Calculated properties

## GaP
DFT (PBEsol) results
unit-cell edge length a: 5.436 Å
D<sub>calc</sub>: 4.165 g cm⁻³
mean nearest-neighbour distance: 2.354 Å
mean separation ⟨d⟩ between gallium and its 4 closest neighbors: 2.354 Å
expt.: a = 5.451 Å (cubic, 300 K), density 4130 kg/m³ (cubic -43m)

## Pb4SnS5 (R-3m), (11-20) surface, 6.3 Å film
DFT (PBE) results
ionisation energy: 4.00 eV

## ordered Cd<sub>0.75</sub>Hg<sub>0.25</sub>Cl<sub>1.25</sub>Br<sub>0.75</sub> (Cm), freestanding sheet, 2L
PBE+D3(BJ) results
calculated lowest direct bandgap: 2.549 eV

## ordered Ta<sub>0.8</sub>Nb<sub>0.2</sub>C (C2/m), neutral H interstitial defect (H<sub>i</sub>), 30-atom supercell, elemental reference states
DFT (PBEsol) results
ΔE<sub>f</sub>: 1.78 eV

## ordered Mg<sub>0.5</sub>Zn<sub>0.5</sub>O(010) surface (Pmc2<sub>1</sub>), 16.8 Å slab
DFT (LDA) results
conduction band minimum below the vacuum level: 3.57 eV

## GeSSe (P3m1), freestanding sheet, 2L
PBE+D3(BJ) results
work function Φ: 5.88 eV

## Hf<sub>5</sub>C<sub>2</sub>N<sub>3</sub> (C2/m), neutral Hf vacancy (VHf) (next to 6 C), 30-atom supercell, elemental reference states
DFT (r2SCAN) results
remark: doubtful: it includes the strain energy of another functional's geometry
ΔE<sub>f</sub>: 7.47 eV

## hexagonal CrSi<sub>2</sub>(0001) surface, 10.6 Å slab
DFT (r2SCAN) results
remark: doubtful
work function Φ: 4.23 eV
expt.: CrSi2 (C40, P6222): work function 3.9 eV

## 2H-MoS<sub>2</sub>, neutral Mo vacancy (VMo), biaxial ε<sub>∥</sub> = +2% on (0001), 24 atoms/cell
hybrid DFT (HSE06) results
remark: doubtful: the moment doesn't fit the electron count, so bands are partly filled on this k-mesh
calculated occupied-unoccupied gap: 0.000 eV
net spin magnetic moment per cell: 1.5 μB
max. atomic spin moment m<sub>s</sub>: 0.147 μB

## PdNiGe<sub>2</sub>(100) surface (Pmn2<sub>1</sub>), 7.1 Å slab
DFT (PBE) results
work function Φ: 4.49 eV

## ZrGe(010) surface (Pnma), 7.9 Å slab
DFT (PBE) results
work function Φ: 3.51 eV

## Ga<sub>2</sub>AlP<sub>2</sub>As(11-20) surface (P3m1), 7.9 Å slab
DFT (PBE) results
ionisation energy: 5.34 eV

## RuSi<sub>2</sub> (Fm-3m)
RPBE results
calculated energy gap: 0.00 eV

## ordered BiSbS<sub>1.5</sub>TeSe<sub>0.5</sub> (Cm)
PBE+D3(BJ) results
D<sub>calc</sub>: 6.710 g cm⁻³
mean nearest-neighbour distance: 2.706 Å
unit-cell edge length a: 14.81 Å
b-axis lattice constant: 4.029 Å
unit cell dimension c: 9.086 Å
lattice angle β of the conventional cell: 94.48 deg

## LaPd<sub>2</sub>Ge<sub>2</sub> (I4/mmm)
PET-OMat-S (machine-learned potential) results
average volume per atom: 19.9 Å3/atom

## Hf2ZrTiO8 (P-42m), Ta substituting for Zr, 1 in 4
DFT (PBE) results
calculated maximum gap around the Fermi energy: 3.243 eV
calculated occupied-unoccupied gap: 0.048 eV

## CaHfPt<sub>2</sub>(010) surface (Amm2), 10.1 Å slab
DFT (LDA) results
density of states within about 0.2 eV of the Fermi energy: 0.658 states/eV per atom

## YScInN<sub>3</sub>(010) surface (Imm2), 4.7 Å slab
DFT (PBEsol) results
mean nearest-neighbour distance: 2.232 Å
film thickness t from the outermost nuclear positions: 2.595 Å
shortest interatomic distance: 2.140 Å

## Nb<sub>5</sub>CN<sub>4</sub>(110) surface (I4/m), 19.7 Å slab
SevenNet-0 (machine-learned potential) results
E<sub>surf</sub>: 1.00 J m⁻²

## ordered Zr<sub>0.5</sub>Ti<sub>0.5</sub>H<sub>2</sub> (C2/m), substitutional Bi impurity at the Zr site (BiZr), 1 in every 4 substituted
vdW-DF-C09 results
density of states within about 0.4 eV of the Fermi energy: 0.378 states/eV per atom

## chalcopyrite MgSiN2 (I-42d), (110) surface, 9.8 Å film
DFT (LDA) results
remark: doubtful: it includes the strain energy of another functional's geometry
E<sub>surf</sub>: 2.45 J m⁻²

## B<sub>3</sub>BiAsSb(11-20) surface (P3m1), 7.3 Å slab
LAK results
ionisation energy: 4.75 eV

## Cu (Fm-3m), (001) surface, 5.4 Å film
MACE-MPA-0 (machine-learned potential) results
E<sub>surf</sub>: 1.41 J m⁻²
expt.: Cu (Fm-3m): mean surface energy 1.6 J/m² (solid just below melting point, approximate)

## MnReSb<sub>8</sub> (P1)
MACE-MPA-0 (machine-learned potential) results
θ<sub>D</sub>^el: 211.5 K